With r²SCAN, we obtain for an Al₂GaCu₅(100) slab (I4/mmm, #139) (6.3 Å thick film) a work function of 4.66 eV.
With PBEsol, we obtain for Nb substituting for La in double perovskite La₂MgGeO₆ (site fraction 1/8) a calculated largest spacing between adjacent energy levels near the Fermi level of 3.080 eV and a calculated energy of the lowest unoccupied state relative to the highest occupied state of 0.000 eV.
With PBEsol, we obtain for Sn₂CdZnPb₄Te₈ (I4/mmm, #139) a formation energy from the elements of -0.27 eV atom⁻¹.
Calculations on the (11-20) surface of Hg3ZnTe4 (R3m) (9.1 Å film) with HISS yield a calculated band gap E_g of 1.78 eV.